{"formula": "Pt2ScY", "sg": "Fm-3m", "case": "manganese-on-scandium substitution, 1 in 8", "xc": "r2SCAN meta-GGA", "substitution energy [eV]": 1.2}
{"formula": "CuAl5", "case": "(110) film, about 9 Å thick ({111} on the underlying cubic axes)", "xc": "DFT (PBEsol)", "lattice constant a [Å]": 4.765, "lattice constant b [Å]": 8.538, "mean distance to the nearest neighbour [Å]": 2.684, "height between the outermost atoms [Å]": 6.783}
{"formula": "ordered YAs0.5Sb0.5", "sg": "P6_3/mmc", "xc": "PET-MAD-S 1.6 (machine-learned potential)", "formation energy [eV/atom]": -1.6}
{"formula": "Zr2WMoS8", "sg": "Pmm2", "case": "Se substituting for S (next to 2 Mo and 1 Zr), 1 in 16", "xc": "rVV10", "density of states within about 0.4 eV of the Fermi level [states/eV per atom]": 0.594}
{"formula": "TaNb2W3", "sg": "P4/mmm", "case": "(110) surface, 4.5 Å film", "xc": "HSE06 hybrid DFT", "density of states within about 0.2 eV of the Fermi level [states/eV per atom]": 0.932}
{"formula": "ZnCd5Se6", "sg": "P31m", "case": "(10-10)-oriented surface, 19.1 Å film", "xc": "Stillinger-Weber (force field)", "surface energy [J/m2]": 0.8}
{"formula": "BaSF", "sg": "C2/m", "case": "(100) surface, 5.9 Å film", "xc": "HSE06 hybrid DFT", "ionization potential [eV]": 4.0}
{"formula": "CdCuCsS2", "sg": "Cmme", "xc": "r2SCAN+rVV10", "remark": "doubtful", "electron effective mass [m_e]": 0.41}
{"formula": "Ru3Zr2Hf", "sg": "P-3m1", "case": "(10-10)-oriented surface, 3.9 Å film", "xc": "r2SCAN meta-GGA", "mean distance to the nearest neighbour [Å]": 2.542, "distance between the film's outermost nuclei [Å]": 2.607, "shortest distance between two atoms [Å]": 2.441}
{"formula": "Sc4Au3Sn", "sg": "R-3m", "case": "(10-10) surface, 4.2 Å film", "xc": "DFT (PBEsol)", "density of states within about 0.2 eV of the Fermi level [states/eV per atom]": 1.145}
{"formula": "ordered Ta0.2Nb1.8C", "sg": "P3m1", "case": "silicon-on-carbon substitution (site 5 of 5), 20% Si", "xc": "r2SCAN meta-GGA", "lattice constant a [Å]": 3.151, "lattice constant c [Å]": 25.63, "mean distance from the doped site to its 6 nearest neighbours [Å]": 2.546, "change in volume per atom [%]": 4.285}
{"formula": "Cr3KS5", "sg": "C2/m", "case": "cadmium-on-chromium substitution (site 1 of 4), 1 in 12", "xc": "HSE06 hybrid DFT", "remark": "not the ground state", "calculated widest gap near the Fermi level [eV]": 1.017, "calculated gap between filled and empty levels [eV]": 0.000, "net spin moment of the cell [μB]": 32, "largest spin moment on one atom [μB]": 3.115}
{"formula": "La2W2O9", "sg": "P-1", "case": "Ba substituting for La (site 2 of 2), 1 in 4", "xc": "DFT-LDA", "net spin moment of the cell [μB]": 1, "largest spin moment on one atom [μB]": 0.442}
{"formula": "PbO", "sg": "P212121", "observed": "PbO (litharge (α, tetragonal), P4/nmm): band gap 1.9 eV", "xc": "DD-RSH-CAM", "calculated widest gap near the Fermi level [eV]": 3.101, "calculated gap between filled and empty levels [eV]": 3.101}
{"formula": "Ga2Ba3Ge2", "sg": "Immm", "case": "(010)-oriented surface, 5.0 Å film", "xc": "r2SCAN meta-GGA", "density of states within about 0.2 eV of the Fermi level [states/eV per atom]": 1.017}
{"formula": "NbHfBa2O6", "sg": "Fm-3m", "xc": "DFT (PBEsol)", "lattice constant a [Å]": 8.215, "density [g/cm³]": 7.691, "mean distance to the nearest neighbour [Å]": 2.209, "mean distance from Ba to its 12 nearest neighbours [Å]": 2.905}
{"formula": "Al4InAg3La2", "sg": "P-4m2", "case": "cadmium-on-silver substitution (5-fold site), 1 in 12", "xc": "OFR2", "density of states within about 0.4 eV of the Fermi level [states/eV per atom]": 0.443}
{"formula": "Sn3InNi2", "sg": "P4_2/mcm", "xc": "r2SCAN meta-GGA", "volume [Å³/atom]": 20}
{"formula": "AlCoY2", "sg": "P4/mmm", "case": "tin-on-aluminum substitution, 1 in 8", "xc": "HSE06 hybrid DFT", "substitution energy [eV]": -0.8}
{"formula": "BaZnSn2", "sg": "C2/c", "case": "Au substituting for Zn, 1 in 8", "xc": "AM05", "remark": "doubtful: it includes the strain energy of another functional's geometry", "substitution energy [eV]": -0.5}
{"formula": "Sn4Si9C", "sg": "Cm", "xc": "r2SCAN meta-GGA", "bulk modulus [GPa]": 77}
{"formula": "NiRuMo2", "sg": "P4/mmm", "case": "manganese-on-nickel substitution, 1 in 8", "xc": "r2SCAN meta-GGA", "density of states within about 0.4 eV of the Fermi level [states/eV per atom]": 0.686, "spin polarisation near the Fermi level [%]": -7.17, "net spin moment of the cell [μB]": 3.321, "largest spin moment on one atom [μB]": 3.284}
{"formula": "Al8Hf3Sc", "sg": "Cm", "xc": "r2SCAN+SOC", "density of states within about 0.4 eV of the Fermi level [states/eV per atom]": 0.330}
{"formula": "HgRbCsTe", "sg": "F-43m", "case": "neutral vacant mercury site, 32-atom cell, from the pure elements", "xc": "DFT (PBEsol)", "formation energy [eV]": -0.1}